Compound	Space group	Method	Result
Y<sub>4</sub>InC<sub>2</sub>Bi	#187	DFT (r2SCAN)	ε<sub>2</sub> at 0.5 eV excluding the intraband (Drude) term 14; ε<sub>2</sub> at 0.75 eV excluding the intraband (Drude) term 23; ε<sub>2</sub> at 1 eV excluding the intraband (Drude) term 20; ε<sub>2</sub> at 1.25 eV excluding the intraband (Drude) term 15; ε<sub>2</sub> at 1.5 eV excluding the intraband (Drude) term 16; ε<sub>2</sub> at 2 eV excluding the intraband (Drude) term 12
ZrCu<sub>3</sub>Al<sub>2</sub>	#191	DFT (r2SCAN)	ε<sub>2</sub> at 3 eV excluding the intraband (Drude) term 9.4; ε<sub>2</sub> at 5 eV excluding the intraband (Drude) term 12
In<sub>5</sub>Ga<sub>2</sub>Sn<sub>4</sub>	#12	DFT (r2SCAN)	ε<sub>2</sub> at 0.5 eV excluding the intraband (Drude) term 215; ε<sub>2</sub> at 0.75 eV excluding the intraband (Drude) term 123; ε<sub>2</sub> at 1 eV excluding the intraband (Drude) term 85; ε<sub>2</sub> at 1.25 eV excluding the intraband (Drude) term 57; ε<sub>2</sub> at 1.5 eV excluding the intraband (Drude) term 42; ε<sub>2</sub> at 2 eV excluding the intraband (Drude) term 23
Y<sub>3</sub>Cu<sub>2</sub>In<sub>4</sub>	#12	DFT (r2SCAN)	ε<sub>2</sub> at 3 eV excluding the intraband (Drude) term 13; ε<sub>2</sub> at 5 eV excluding the intraband (Drude) term 7.7
Mg<sub>5</sub>Hg<sub>3</sub>	#193	DFT (r2SCAN)	ε<sub>2</sub> at 0.5 eV excluding the intraband (Drude) term 137; ε<sub>2</sub> at 0.75 eV excluding the intraband (Drude) term 122; ε<sub>2</sub> at 1 eV excluding the intraband (Drude) term 59; ε<sub>2</sub> at 1.25 eV excluding the intraband (Drude) term 39; ε<sub>2</sub> at 1.5 eV excluding the intraband (Drude) term 30; ε<sub>2</sub> at 2 eV excluding the intraband (Drude) term 20
BaSc2Pd9	R-3m	DFT (r2SCAN)	ε<sub>2</sub> at 3 eV excluding the intraband (Drude) term 14; ε<sub>2</sub> at 5 eV excluding the intraband (Drude) term 5.4
Ag2SbTe	Amm2	DFT (r2SCAN)	ε<sub>2</sub> at 0.5 eV excluding the intraband (Drude) term 65; ε<sub>2</sub> at 0.75 eV excluding the intraband (Drude) term 31; ε<sub>2</sub> at 1 eV excluding the intraband (Drude) term 28; ε<sub>2</sub> at 1.25 eV excluding the intraband (Drude) term 17; ε<sub>2</sub> at 1.5 eV excluding the intraband (Drude) term 13; ε<sub>2</sub> at 2 eV excluding the intraband (Drude) term 8.1
Y<sub>2</sub>MgIr<sub>4</sub>Si<sub>3</sub>	#115	DFT (r2SCAN)	ε<sub>2</sub> at 3 eV excluding the intraband (Drude) term 12; ε<sub>2</sub> at 5 eV excluding the intraband (Drude) term 6.8